Simulation summary

Calculations on In4GaBP6 in Cm (on the lattice of In4GaBAs6) with DFT (PBEsol) (remark: doubtful: the gap is so narrow that the bands may be crossed or inverted) yield a calculated E_g (direct) of 0.069 eV.